At the r²SCAN level, Hf3Al3C5 [P63/mmc] shows a density of 8.60 g cm⁻³, a decomposition energy (negative if stable) of -4 meV atom⁻¹, a cohesive energy (E_coh) of 6.89 eV atom⁻¹ and a DOS at EF of 0.07 per eV per atom.
According to ensemble Monte Carlo (on r2SCAN's valleys corrected by HSE06), cristobalite-like germanium diselenide [No. 122] has a percentage fall in electron velocity from its maximum on doubling the field of 19 %, a peak electron drift velocity of 0.52 10⁷ cm/s, an E-field to attain 90% of max. electron velocity of 130 kV/cm, a longitudinal electron mobility (∥ E, Monte Carlo) of 54 cm² V⁻¹ s⁻¹, an average electron energy at 20 kV/cm of 0.042 eV and a mean electron velocity over the first 50 nm of travel (E = 20 kV/cm) of 0.10 10⁷ cm/s.
According to a fit to the RPA's screening (on r2SCAN's bands), Ba₂GeSi₃O₁₀ [No. 4] has a screening parameter μ of 1.36 Å⁻¹.
According to r2SCAN+DMFT at 600 K with a fixed double counting, HfFeAl [No. 38] has a relative change in ρ at one-tenth of the assumed scattering rate of 19 % and a paramagnetic DMFT electronic thermal conductivity at 600 K of 11.5 W m⁻¹ K⁻¹.
According to phonons alone in r2SCAN, at 300 K, Ba₅LaO₆ [No. 12] has a r2SCAN electron mean free path at 300 K, including any spin-orbit correction of 8.2 nm and a resistivity due to phonon scattering at 300 K, calculated with the r2SCAN functional and any correction for spin-orbit interaction of 47.79 uOhm cm.
According to r2SCAN+rVV10, KTaWO₆ [No. 46] has a total magnetic moment per atom of 0.00 Bohr magnetons per atom.
At the HSE06+D3 level, CdIn₂GeN₄ [No. 121] shows a total magnetic moment per atom of 0.00 Bohr magnetons per atom.
According to HSEsol, Ba₃Al₂As₄ [No. 62] has a heat of formation of -1.14 eV atom⁻¹.
According to r²SCAN, GaAlSb₂ [No. 115] has a high-frequency dielectric constant of 12.37.
According to r²SCAN, the (100) surface of BiInO3 [Pna21] has a surface energy γ of 0.92 J m-2.
At the r²SCAN level, K₆Pb₂O₅ [No. 2] shows a total magnetic moment per atom of 0.00 Bohr magnetons per atom.
At the strained cells' stresses (r2SCAN) level, Ga₂SiTe [No. 115] (temperature: 600, bands: hse06, carriers: electrons, doping: 19) shows a P-wave modulus M as provided to AMSET of 106 GPa.